NiVCl6 (P-31m) was studied in r2SCAN+U, where its mean atomic volume equals 25.0 A^3/atom.